fluorinated wurtzite ZnO(10-10), with 11.9 F per nm², ligand transfer F* + SiCl4 → Cl* + SiFCl3, which hands Cl to a top Zn atom (originally bonded to 4 F and 1 O), 1.34 nm² cell
functional: rev-vdW-DF2//r2SCAN+rVV10
remark: r2SCAN+rVV10 missed its lab check on barriers; the surface is metastable, as it has a lower form
energy barrier from the adsorbed state: 0.60 eV
saddle-point energy relative to the separated reactants: 0.23 eV
reverse activation barrier relative to the adsorbed products: 1.53 eV
maximum energy climb along the path through desorption, from any state to a later one: 0.60 eV

thermal ALD of RuAl on Al-terminated RuAl(100) from Ru(chd)(CO)3, then Al(C2H5)3, doses: 10 Pa for 2 s then 100 Pa for 10 s, with 5 s purges, chd: 1,3-cyclohexadiene
functional: a mean-field microkinetic model on RPBE//rev-vdW-DF2 (worse than guessing on published processes)
remark: this model missed its lab check; growth from the precursor alone may be false; the model has no sink for the precursor's carbon, so any that stays limits growth; no growth of RuAl; that may be false, as this functional puts deposition too far uphill
net growth per cycle of aluminum at a deposition temperature of 100 °C: 0.00 atoms/nm²
net growth per cycle of ruthenium at a deposition temperature of 100 °C: 0.00 atoms/nm²
net growth per cycle of aluminum at a deposition temperature of 200 °C: 0.00 atoms/nm²
net growth per cycle of ruthenium at a deposition temperature of 200 °C: 0.00 atoms/nm²
net growth per cycle of aluminum at a deposition temperature of 300 °C: 0.00 atoms/nm²
net growth per cycle of ruthenium at a deposition temperature of 300 °C: 0.00 atoms/nm²

clean (001) face of TiSi2 in the C54 structure, C atom (in C4H10N; bonded to 2 H, N and C; one of 2 alike) of reacted Ta(NtBu)(NEt2)3 (split into C12H29N3Ta (on Si and Ti) and C4H10N (on Si and Ti)), adsorbed at a surface density of 0.64 × 10¹⁴ per cm²
functional: RPBE ΔSCF on r2SCAN+rVV10 geometries
remark: not checked against measurements; the thin slab distorts; the surface is metastable, as it has a lower form; other products may be lower
core-level C 1s binding-energy shift (relative to C bonded to 2 H, N and C in gaseous Ta(NtBu)(NEt2)3, after adding the adsorbate-free surface's work function): -1.23 eV

fragmentation of gaseous MgCl(NCO)⁺ to Mg(NCO)⁺ and a neutral Cl atom
functional: ωB97M-V//ωB97X-D3(BJ)
remark: not checked against measurements
0 K dissociation energy: 1.98 eV

cubic silicon (Si) (#227), hafnium at a substitutional silicon site at the extrinsic stacking fault on the (111) plane, net charge 0 e
functional: r2SCAN (VASP)
hafnium Bader net charge at the nearest site to the fault plane: 1.4 e
d_min(Hf–Si) at the site closest to the fault plane: 2.538 Å
Hf off-site displacement (site nearest the fault plane): 1.01 Å
net atomic charge of Hf from Bader analysis, far from the fault: 1.5 e
minimum Hf–Si distance far from the fault plane: 2.583 Å
off-center displacement of Hf far from the fault: 0.01 Å

bare (0001) face of ruthenium, reaction Hf(OtBu)4 → Hf(OtBu)3* + OtBu* (Hf(OtBu)4 = tetrakis(tert-butoxo)hafnium) at a full inhibitor layer of acetic acid (bound by AcOH → C2H3O2* + ½ H2; 7.6 per nm²), less one molecule per cell,, cell footprint 1.57 nm²
functional: optB88-vdW//r2SCAN+rVV10
remark: not checked against measurements; from a constrained structure, not a true saddle
ΔE‡ relative to the separated reactants: 2.88 eV
reaction barrier from the adsorbed state: 3.89 eV
shift of the transition-state energy by the inhibitor, inhibited less uninhibited surface, each at its best site: 4.80 eV

a-SiO2 slab with 4.1 surface OH per nm², reaction O-H* + MoO2Cl2 → O-MoO2Cl* + HCl at a full inhibitor layer of (3-aminopropyl)triethoxysilane (bound by APTES + H* → SiC7H18NO2* + C2H6O; 1.4 per nm²), less one molecule per cell,, cell footprint 1.45 nm²
functional: HSE06-D3(BJ)//r2SCAN+rVV10
remark: not checked against measurements; one patch of a glass that a learned potential made; the slab has a lower form
ΔE‡ relative to the separated reactants: 0.04 eV
reaction barrier from the adsorbed state: 1.27 eV
reaction energy from the separated reactants to the adsorbed products: -0.62 eV
net reaction energy with reactants and products at infinite separation: -0.28 eV

amorphous InGaZnO4, Ga atom (neighbours O at 1.79, 1.83 and 1.88 Å; nearest metal Zn at 2.91 Å; 1.81 Å from the defect) at an O vacancy (charge +1; the missing O was bonded to 1 In, 1 Ga and 1 Zn; nearest metals Ga at 1.8 Å, In at 2.1 Å, Zn at 2.7 Å, Zn at 3.0 Å and Ga at 3.4 Å)
functional: DFT-r2SCAN
remark: a learned potential made the glass; this form is never the stable one in HSE06
spin-up minus spin-down s-electron count in the atomic PAW sphere: 0.042 electrons
p-orbital spin population in the atom's PAW sphere: 0.058 electrons
net spin of d character in the atom's projector augmented-wave sphere: 0.015 electrons

amorphous In-Ga-Zn oxide (In:Ga:Zn = 10:1:1), In atom (bonded to 5 O; to 6 O without the defect; 2.64 Å from the defect) at an O vacancy (charge 0; the missing O was bonded to 3 In; nearest metals In at 1.5 Å, In at 1.9 Å, In at 2.6 Å, In at 3.0 Å and In at 3.5 Å)
functional: LAK on r2SCAN geometries
remark: such values missed their lab check, which had only other elements; a learned potential made the glass
nuclear quadrupole interaction constant C_Q(¹¹⁵In): 249 MHz

a-In-Ga-O (cation ratio In:Ga = 1:5), Ga atom (bonded to 4 O; 3.86 Å from the defect) at an O vacancy holding one H (charge -1; as H on metal; the missing O was bonded to 1 In and 3 Ga; nearest metals Ga at 1.5 Å, Ga at 2.1 Å, Ga at 2.1 Å, In at 2.3 Å and In at 3.5 Å)
functional: DFT-r2SCAN
remark: such values missed their lab check; a learned potential made the glass; metals trap two of the electrons, and in HSE06 such forms are almost never as stable as charge +1
C_Q(⁷¹Ga): 24.2 MHz
electric-field-gradient (EFG) asymmetry η: 0.72

SiBCN (amorphous, 8 at% H, model formula Si28B24N54C8H10), reaction Si-C + H2 → Si-H + H-C of one molecule with one Si-C bond, at one 1.77 Å bond picked for a low transition state and for a low product, with the attacked Si bonded to 2 N and 1 C, and the leaving C to 1 B and 2 Si at angles of 110° and 117° to the bond
functional: PBE0-D3(BJ) on r2SCAN+rVV10 geometries
remark: barely checked against measurements; the glass is a bond-switching model; other bonds change too; this glass's gap and easiest reactions may be those of defects; probably about 0.2 eV too low, to judge by coupled cluster on molecules; the attacked bond doesn't fully break
transition-state energy relative to the gas-phase molecule and pristine glass: 0.79 eV
activation energy E_a from the lowest-energy pre-reaction state at the bond: 0.95 eV

an isolated pair of neutral F and Te atoms, lowest electronic state found, spin-unrestricted
functional: scalar-relativistic r2SCAN
excess of α over β electrons at an interatomic distance of 1.8 Å: 1

(01-12) InF3, reaction In* + F* + HNMe2(g) → In(NMe2)* + HF(g) at a top In atom (originally bonded to 6 F), simulation cell with a 1.17 nm² cross-section parallel to the surface
functional: RPBE//r2SCAN+rVV10
remark: not checked against measurements
ligand uptake energy (negative = exothermic): 0.81 eV

the reaction CH3C(CH)N* + O* → CH3C(C)N* + OH* on Mo(321)
functional: harmonic transition-state theory on optB88-vdW//rev-vdW-DF2
remark: the same calculation in rev-vdW-DF2 missed its lab check on barriers
log10 of the forward rate constant in site⁻¹ s⁻¹ at 200 °C and unit coverages: -1.5
log10 of the forward rate constant in site⁻¹ s⁻¹ at 300 °C and unit coverages: 1.0
log10 of the forward rate constant in site⁻¹ s⁻¹ at 400 °C and unit coverages: 2.7
log10 k_b (s⁻¹ per site, unit coverages) at 300 °C: 5.8

Mg/Nb co-substituted ZrO2 (monoclinic, P21/c) with cation fractions of 3.12% and 6.25%, respectively, cell and ions relaxed to zero stress, single Zr29Nb2MgO64 SQS cell
functional: r2SCAN+rVV10
remark: not checked against measurements
smallest of the three pseudocubic lattice parameters: 5.110 Å
middle pseudocubic lattice parameter: 5.216 Å
largest of the three pseudocubic cell lengths: 5.279 Å

bilayer of α-In2Se3-type In2S3 (fourfold side down) sliding from AbBcA BaAcB to AbBcA CbBaC stacking, stacking written from the bottom layer up, anion sites capitalized
functional: optB86b-vdW
remark: not checked against measurements; rough, as the gap is nearly or fully closed; a layer's own planes slip at some shifts, so it may keep its form only by symmetry
change in the electrostatic potential step (top vacuum minus bottom vacuum): -4.3 mV
switchable 2D polarization (half the absolute change in out-of-plane dipole moment per unit area): 0.019 pC/m

N_O in amorphous In-Zn oxide (In:Zn = 2:1), O site originally coordinated by four In atoms at 2.07, 2.15, 2.23 and 2.52 Å
functional: DFT-HSE06
remark: a learned potential made the glass; not checked against measurements, and a related check on crystals missed; a single hole may be bound too weakly; one site in one model
effective U parameter (correlation energy): -0.53 eV

a (001) superlattice of perovskite SrTiO3 and BaTiO3, 2 and 2 cation planes in turn, stress-free, space group Cm, pseudocubic axes a ≤ b
functional: PBEsol on r2SCAN+rVV10 geometries
remark: not checked against measurements
average Born effective charge of Sr along the a axis: 2.56 e
avg. Sr Born effective charge (BEC, bb component): 2.56 e
mean Born effective charge Z*_cc of Sr: 2.60 e
average Born effective charge of Ba along the a axis: 2.79 e
avg. Ba Born effective charge (BEC, bb component): 2.79 e
mean Born effective charge Z*_cc of Ba: 2.77 e

dissociation of adsorbed BBB into B2* and B* on Si-terminated t-WSi2(112) (tetragonal)
functional: r2SCAN+rVV10//rev-vdW-DF2
remark: not checked against measurements; an adsorbed atom has sunk below the surface
energy change of the surface reaction, each species adsorbed on its own: 0.27 eV

the reaction Ir(acac)3* → Ir(acac)2* + acac* on Ir(111) precovered with 5.0 O per nm², 1.61 nm² cell, acac: acetylacetonate
functional: r2SCAN+rVV10//rev-vdW-DF2
remark: the same calculation in rev-vdW-DF2 missed its lab check on clean surfaces' barriers; DFT didn't follow the whole path
activation energy from the adsorbed reactant: 1.37 eV

supported Ag_6 cluster on bare WC(0001), W-terminated, most stable structure located, not reacted with the substrate
functional: RPBE
remark: the same calculation in r2SCAN+rVV10 missed its lab check; a larger cell may hold a lower, longer shape
binding energy per atom relative to isolated adatoms (positive = bound): -0.01 eV
adatom detachment energy (one atom, final state an isolated adatom): 0.01 eV
formation energy per atom relative to the bulk metal: -0.15 eV
energy released per atom on forming the adsorbed cluster from free gas-phase atoms (positive if exothermic): 2.17 eV
ΔE of fission into supported clusters of size 4 and 2: 0.19 eV
ΔE of fission into supported clusters of size 3 and 3: 0.15 eV

gas-phase dissociation SiCl(NMe2)3⁺ → Si(NMe2)3⁺ + Cl
functional: ωB97M-V//ωB97X-D3(BJ)
remark: not checked against measurements
0 K dissociation energy: 2.35 eV

freestanding HfO2 membrane with (100) faces and 5 cation layers, derived from the tetragonal P42/nmc polymorph, Miller indices referred to a 3.6 × 3.6 × 5.2 Å cell, clean surface
functional: r2SCAN on r2SCAN+rVV10 geometries
remark: not checked against measurements
surface formation energy (mean of both faces): 1.73 J/m2
energy difference E − E_m (m: bulk monoclinic P21/c phase): 941.8 meV per cation
E_rel of the parent crystal (reference: bulk monoclinic P21/c): 147.5 meV per cation
magnitude of the vacuum-level step across the film: 0.00 eV

cubic cobalt disilicide (CoSi2) (#225), freestanding (111) thin film (t = 1.23 nm), conduction along [1-21] at 300 K, slab of 12 atomic layers cleaved to leave Si 0.77 Å above the underlying Co plane on each face, ordered array of 8.2 F adatoms per nm² on the upper face
functional: RPBE on rescaled r2SCAN geometries
remark: not checked against measurements
ballistic conductance per unit width: 10.9 G₀/nm
area-specific ballistic conductance G_bal/A: 0.678 ×10¹⁵ S/m²
ballistic conductance per unit area relative to bulk: 0.849
σ/σ_bulk (same constant τ): 0.690
ballistic conductance relative to the clean film along the same crystal direction: 0.815